Simulation summary

CuAgIrBr6 (copper silver iridium bromide) (R3, rhombohedral)
functional: LDA
remark: doubtful: it includes the strain energy of another functional's geometry
energy of mixing from Ag2IrBr6 and Cu2IrBr6 in the R-3 structure: 4.167 meV/atom